{"compound": "orthorhombic Lu2Pt", "space_group": "#62", "system": "(010)-oriented surface, 6.9 Å film", "method": "PBEsol", "E_vac − E_F [eV]": 3.47}
{"compound": "rhombohedral YScN2", "space_group": "#166", "system": "(10-10)-oriented surface, 6.7 Å film", "method": "r²SCAN+SOC", "remark": "doubtful", "E_vac − E_F [eV]": 3.24}
{"compound": "cubic HfZrMoIr", "space_group": "#216", "system": "(110)-oriented surface, 4.6 Å film", "method": "PBEsol", "E_vac − E_F [eV]": 4.23}
{"compound": "CaNi4Sb2", "space_group": "P42/mnm", "system": "(001) surface, 9.8 Å film", "method": "PBEsol", "E_vac − E_F [eV]": 4.15}
{"compound": "orthorhombic Sc2HfPd3Ge3", "space_group": "#38", "system": "(010)-oriented surface, 5.8 Å film", "method": "PBEsol", "E_vac − E_F [eV]": 3.59}
{"compound": "orthorhombic LaO3", "space_group": "#63", "system": "(001)-oriented surface, 10.4 Å film", "method": "HISS", "remark": "doubtful: the cell's symmetry or starting geometry may have kept it from a lower structure", "E_vac − E_F [eV]": 5.85}
{"compound": "Mg3Y3IrPt2", "space_group": "P-62m", "system": "(10-10) surface, 12.6 Å film", "method": "HSE06", "E_vac − E_F [eV]": 3.03}
{"compound": "cubic Ti3Ru", "space_group": "#225", "system": "(110)-oriented surface, 4.4 Å film", "method": "HSE06", "remark": "doubtful", "E_vac − E_F [eV]": 4.17}
{"compound": "orthorhombic gold difluoride (AuF2)", "space_group": "#64", "system": "sheet, 2 layers", "method": "rVV10", "E_vac − E_F [eV]": 6.56}
{"compound": "TaMoS3Se", "space_group": "Cm", "system": "sheet, 1 layer", "method": "r²SCAN+D3(BJ)", "remark": "doubtful", "E_vac − E_F [eV]": 5.90}
{"compound": "orthorhombic HfMoN2", "space_group": "#62", "system": "(010)-oriented surface, 4.5 Å film", "method": "rev-vdW-DF2", "E_vac − E_F [eV]": 4.01}
{"compound": "hexagonal Zr6GaBi2", "space_group": "#189", "system": "(10-10)-oriented surface, 13.3 Å film", "method": "optPBE-vdW", "E_vac − E_F [eV]": 3.83}
{"compound": "monoclinic La3Ga2Ge4", "space_group": "#12", "system": "(010)-oriented surface, 8.5 Å film", "method": "HSE06", "E_vac − E_F [eV]": 3.75}
{"compound": "hexagonal HfMoSi", "space_group": "#189", "system": "(10-10)-oriented surface, 18.2 Å film", "method": "HSEsol", "E_vac − E_F [eV]": 4.18}
{"compound": "hexagonal Y3RhGa3Sn2", "space_group": "#189", "system": "(10-10)-oriented surface, 6.2 Å film", "method": "N12", "E_vac − E_F [eV]": 3.28}
{"compound": "orthorhombic nickel diselenide", "system": "(001)-oriented surface, 9.1 Å film", "method": "SCAN+rVV10", "E_vac − E_F [eV]": 5.01}